Calculated properties

amorphous InGaZnO4 of low density (4.75 g/cm³), O atom (of a hydroxyl; neighbours Ga at 2.05 Å (which has 5 O), Zn at 2.15 Å (4 O), In at 2.33 Å (5 O); H at 0.972 Å; 0.97 Å from the defect) at interstitial H (charge +1; as a hydroxyl; nearest metals Ga at 2.4 Å, Zn at 2.6 Å, In at 2.7 Å, Ga at 3.2 Å and Zn at 3.3 Å) by r²SCAN with a full core hole (remark: such values missed their lab check; a learned potential made the glass; includes a lasting rearrangement of the glass) => O K-edge NEXAFS onset shift referenced to the same atom without the defect 2.37 eV, defect-induced shift of the same atom's O K-edge absorption centroid 0.91 eV